Zn2SiO4 (amorphous), reaction Zn-O + H2 → Zn-H + H-O of one molecule with one Zn-O bond, at one 3.36 Å bond picked for a low transition state, with the attacked Zn bonded to 3 O, and the leaving O to 1 Si and 2 Zn at angles of 65°, 113° and 139° to the bond, at the transition state by r²SCAN+rVV10 (remark: a learned potential made the glass; other bonds change too; reducing the cations instead may be far more favourable; the attacked bond doesn't fully break; a higher saddle may lie on the way) -> net Bader charge of the zinc atom under attack 1.25 e, net atomic charge of the leaving O from Bader analysis -1.41 e, QTAIM charge of the molecule's attacking H atom -0.34 e, Bader charge q(H) of the transferred atom 0.41 e